Simulation summary

With PET-OMat-S (machine-learned potential), we obtain for BeHgS2 in Pmn21 a bulk modulus K of 65 GPa.
Calculations on the (100) surface of TiTa in Cmmm (9.3 Å film) with HSE12 (remark: doubtful: the cells may differ in a second way, such as a distortion that only some of them made, so their differences needn't come from the stated change) yield a vacuum work function of 4.8 eV.